Simulation summary

We ran harmonic transition-state theory on RPBE//rev-vdW-DF2 on Si<sub>2</sub>Cl<sub>6</sub>* → 2 SiCl<sub>3</sub>* on Si-terminated TaSi<sub>2</sub>(10-12) with 11.8 nm⁻² of preadsorbed Si (1.53 nm² cell) (remark: may be too fast, as any rise to the separated fragments isn't counted) and found that its reactive sticking coefficient at 300 °C (log10) is -29.6.